DFT results

LaRhSb$_2$ (space group C2/m), Sb$_{\mathrm{i}}^{0}$ center, periodic cell with 32 atoms
functional: TM
D(E) averaged from about 0.4 eV below to about 0.4 eV above E$_F$: 0.555 states/eV per atom